TlZnSbCl6 in P312 by r2SCAN+rVV10 => volume per atom 29.1 Å^3/atom
Ca<sub>2</sub>Ag<sub>5</sub>Zn<sub>2</sub>Al in No. 127 by r2SCAN => reflectivity for light of wavelength 450 nm 72 %, reflectivity for light of wavelength 550 nm 80 %, reflectivity for light of wavelength 633 nm 83 %, reflectivity for light of wavelength 650 nm 83 %